Simulation summary

Compound, Space group, Case, Method, Remark, Result
BaFe2Se4, I4/m, -, PBEsol+DMFT, not the ground state, largest persistent d-electron local moment in the paramagnet 1.203 μ_B; maximum short-time (τ = 0) d-shell moment 2.130 μ_B; quasiparticle mass enhancement 2.519
NbSc2Si2, "P4/mbm, No. 127", "(101)-oriented surface, thickness t = 13.0 Å", r2SCAN+SOC, doubtful: it includes the strain energy of another functional's geometry, surface energy σ 2.03 J/m2
Na5AuBr4, C2/m, -, PET-MAD-S 1.6 (machine-learned potential), -, volume per atom 26.3 A^3/atom
TaTiAlO6, "P42nm, No. 102", "(100)-oriented surface, thickness t = 6.9 Å", PBEsol, -, CBM depth below vacuum 5.43 eV
HfScBa2O6, "Fm-3m, No. 225", "neutral scandium interstitial, 30 atoms per supercell, pure elements as reference", r²SCAN, -, energy of formation -6.29 eV
SnGe2, "I41/amd, No. 141", "indium atom occupying a tin lattice site, sublattice concentration 1/10", LDA, -, energy of substitution 0.39 eV
Ga4InNAs4, "Cm, No. 8", "(010)-oriented surface, thickness t = 3.9 Å", r²SCAN, -, surface energy σ 0.42 J/m2
Ga4NPAs2, "I-42m, No. 121", "lead atom occupying a gallium lattice site, sublattice concentration 1/16", r²SCAN, -, energy of substitution 2.16 eV
CdSb2, "P-3m1, No. 164", "(0001)-oriented surface, thickness t = 5.5 Å", r²SCAN, -, surface energy σ 0.84 J/m2
ordered Hg0.5Zn0.5S, "Pmc21, No. 26", "(010)-oriented surface, thickness t = 20.7 Å", TASK, -, ionization energy 5.94 eV
AlIn2ScN4, "R3m, No. 160", -, vdW-DF3-opt2, -, directional harmonic mean hole mass ⟨1/m_h*⟩⁻¹ 0.620 m_0
Ni7Fe5Mn2, "P4/mmm, No. 123", -, r²SCAN, doubtful: it relaxed to a cell whose proportions differ from the given one's by over 8%, DOS near E_F (about ±0.4 eV) 0.642 states/eV per atom; spin polarization ratio near the Fermi energy -54.94 %; largest atomic spin magnetic moment 3.670 μ_B
Ni4Ir4Zr3Hf, "Cm, No. 8", -, PET-OMat-S (machine-learned potential), -, volume per atom 16.0 A^3/atom
Ga4PdIr3Y2, "P-4m2, No. 115", -, mBEEF, -, DOS near E_F (about ±0.4 eV) 0.514 states/eV per atom
SnCuZr, "P63mc, No. 186", "neutral zirconium vacancy, 36 atoms per supercell, pure elements as reference", vdW-DF3-opt2, doubtful: it includes the strain energy of another functional's geometry, energy of formation 1.46 eV
Rh4LaGe2, "P42/mnm, No. 136", "(001)-oriented surface, thickness t = 9.7 Å", r²SCAN, -, work function Φ 4.07 eV